pristine (110) surface of rutile GeO2, ordered monolayer of the sulfonic acid C8H18O3S (R-SO3H → RSO3* + H*, R = octyl, H* on a surface anion), 2.8 × 10¹⁴ molecules/cm², 1 per cell; BEEF-vdW on rev-vdW-DF2 geometries (remark: not checked against measurements; sensitive to the slab's thickness); reaction energy per molecule relative to the uncoated surface and gas-phase molecules (negative = favorable): -2.30 eV
clean MgO(100), ordered monolayer of the thiol C10H5F17S (R-SH → RS* + H*, R = 1H,1H,2H,2H-perfluorodecyl, H* on a surface anion), 3.79 × 10¹⁴ molecules/cm², 2 per cell; optB88-vdW on rev-vdW-DF2 geometries (remark: not checked against measurements; protons moved, so the layer isn't quite the equation's product); reaction energy per molecule relative to the uncoated surface and gas-phase molecules (negative = favorable): -1.80 eV
pristine Pt(111), ordered monolayer of the phosphonic acid C11H25O3P (R-PO(OH)2 → RPO3H* + ½ H2, R = undecyl), 4.28 × 10¹⁴ molecules/cm², 2 per cell; BEEF-vdW on rev-vdW-DF2 geometries (remark: not checked against measurements); reaction energy per molecule relative to the uncoated surface and gas-phase molecules (negative = favorable): -1.04 eV; surface work function prior to functionalisation: 5.92 eV
clean Cu2O(111), ordered monolayer of the carboxylic acid C8H8O2 (R-COOH → RCOO* + H*, R = benzyl, H* on a surface anion), 3.23 × 10¹⁴ molecules/cm², 1 per cell; r2SCAN+rVV10 on rev-vdW-DF2 geometries (remark: not checked against measurements; a non-stoichiometric surface may be more stable; protons moved, so the layer isn't quite the equation's product; includes a rearrangement of the surface); reaction energy per molecule relative to the uncoated surface and gas-phase molecules (negative = favorable): -2.02 eV
pristine Al(111), ordered monolayer of the thiol C11H24OS (R-SH → RS* + ½ H2, R = 11-hydroxyundecyl), 4.15 × 10¹⁴ molecules/cm², 2 per cell; rev-vdW-DF2 (remark: not checked against measurements; a thicker slab binds a little more weakly); reaction energy per molecule relative to the uncoated surface and gas-phase molecules (negative = favorable): -2.16 eV; ΔE_rxn per unit area (vs uncoated surface + gas, negative if exothermic): -9.0 eV/nm²
pristine Au(111), ordered monolayer of the phosphonic acid C11H25O4P (R-PO(OH)2 → RPO3H* + ½ H2, R = 11-hydroxyundecyl), 4.58 × 10¹⁴ molecules/cm², 1 per cell; r2SCAN+rVV10 on rev-vdW-DF2 geometries (remark: not checked against measurements; without the herringbone reconstruction); reaction energy per molecule relative to the uncoated surface and gas-phase molecules (negative = favorable): -1.58 eV; surface work function prior to functionalisation: 5.25 eV
clean RuAl(110), ordered monolayer of the thiol C11H24OS (R-SH → RS* + ½ H2, R = 11-hydroxyundecyl), 5.32 × 10¹⁴ molecules/cm², 2 per cell; r2SCAN+rVV10 on rev-vdW-DF2 geometries (remark: not checked against measurements; r2SCAN+rVV10's magnetism here may be an artefact); reaction energy per molecule relative to the uncoated surface and gas-phase molecules (negative = favorable): -3.12 eV; surface work function prior to functionalisation: 4.81 eV
bare tetragonal SrTiO3(001), SrO-ended, ordered monolayer of the thiol C4H10S (R-SH → RS* + H*, R = butyl, H* on a surface anion), 3.3 × 10¹⁴ molecules/cm², 1 per cell; rev-vdW-DF2 (remark: not checked against measurements); reaction energy per molecule relative to the uncoated surface and gas-phase molecules (negative = favorable): -1.59 eV; ΔE_rxn per unit area (vs uncoated surface + gas, negative if exothermic): -5.2 eV/nm²